DFT results

Sr3Ga3Si2SbO14 (space group P321), In substituting for Ga, 1 in 6 by r2SCAN meta-GGA => calculated widest gap in the density of states around EF 4.163 eV, calculated HOMO-LUMO energy gap ΔEHL 4.163 eV
K3PtH5 (space group P4/mbm), Au substituting for Pt, 1 in 4 by r²SCANh => calculated widest gap in the density of states around EF 2.912 eV, calculated HOMO-LUMO energy gap ΔEHL 0.825 eV, total spin moment per cell 1 Bohr magnetons, largest single-site spin moment (m_max) 0.087 Bohr magnetons
aluminium niobate (space group P2) by DFT (PBEsol) => calculated widest gap in the density of states around EF 3.227 eV, calculated HOMO-LUMO energy gap ΔEHL 3.227 eV
RbKPb2As2 (space group P3m1), point defect Sr_Rb, 1 in 4 by HSE06 hybrid DFT => calculated widest gap in the density of states around EF 0.563 eV, calculated HOMO-LUMO energy gap ΔEHL 0.000 eV
Rb2Zn2OS2 (space group C2/m), neutral point defect O_i, 28-atom cell by HSE06 hybrid DFT => calculated widest gap in the density of states around EF 3.214 eV, calculated HOMO-LUMO energy gap ΔEHL 3.214 eV
CdZn5SSe5 (space group Cm), neutral Zn vacancy (site 2 of 5), 36-atom cell by HSE06 hybrid DFT => calculated widest gap in the density of states around EF 2.016 eV
Cd3Zn2S4Te (space group Imm2), neutral point defect V_Cd (site 1 of 3), 30-atom cell by TM => calculated widest gap in the density of states around EF 0.965 eV, calculated HOMO-LUMO energy gap ΔEHL 0.965 eV
Mg5Zn3O8 (space group P2/m) by PBE0 => calculated widest gap in the density of states around EF 5.460 eV, calculated HOMO-LUMO energy gap ΔEHL 5.460 eV